Calculations on a neutral P atom on N's site in clean GaN(0001) with a 2×2 Ga-adatom reconstruction (surface cell area 1.05 nm²) with rev-vdW-DF2//r2SCAN+rVV10 (remark: r2SCAN+rVV10 missed its lab check; includes a rearrangement of the surface) yield a segregation energy from the sixth atomic layer to the fourth atomic layer (negative if favourable) of -0.41 eV.
Calculations on a neutral Si atom on Ga's site in clean GaAs(001)(2×4)-β2 (surface cell area 2.55 nm²) with r2SCAN+rVV10 (remark: this method missed its lab check; includes a rearrangement of the surface; the reference has a trapped carrier, so it depends on that one's depth) yield a segregation energy from the sixth atomic layer to the fourth atomic layer (negative if favourable) of -0.23 eV.
Calculations on a neutral Si atom on Ga's site in H-precovered GaN(0001̄) (75% H coverage of the top-layer atoms, lateral cell area 1.05 nm²) with RPBE//r2SCAN+rVV10 (remark: r2SCAN+rVV10 missed its lab check; the polar slab has an unscreened field) yield a segregation energy from the sixth atomic layer to the fourth atomic layer (negative if favourable) of -0.02 eV.